Computed values

Q: What does PET-MAD-S 1.6+D3(BJ) (machine-learned potential) give for MgZrTeO6 (space group P312) (+1% biaxial strain in the (11-20) plane) (remark: without LO-TO splitting)?
A: The top optical phonon is 676 cm⁻¹.

Task: estimate the evGW0@r2SCAN result for Ba2InO3Cl (space group P4/nmm, #129).
Answer: theoretical smallest direct gap 4.384 eV

Q: What does DFT (PBEsol) give for MnHfF6 (manganese hafnium fluoride) (space group P-1, #2)?
A: The bulk modulus is 35 GPa.

Task: estimate the HSE06+D3 result for YFBr2 (space group P63/mmc).
Answer: theoretical band gap 5.12 eV

Q: What does DFT (PBEsol) give for TaIr2Cu intermetallic (space group I4/mmm, #139)?
A: The volume is 14.3 Å³ per atom.

Task: estimate the r2SCAN meta-GGA result for Y2PtTe (yttrium platinum telluride) (space group R3m, #160).
Answer: resistivity times mean free path, ρλ (in the basal plane) 45.47 10⁻¹⁶ Ω m² and resistivity times mean free path, ρλ (along c) 60.66 10⁻¹⁶ Ω m²

Q: What does evGW0@r2SCAN give for Au2Cu2TiS4 (gold copper titanium sulfide) (space group I-42m, #121)?
A: The theoretical band gap is 1.32 eV.

Task: estimate the MS-B86bl result for Pb3TeO4I2 (space group Amm2, #38).
Answer: volume 23.4 Å³ per atom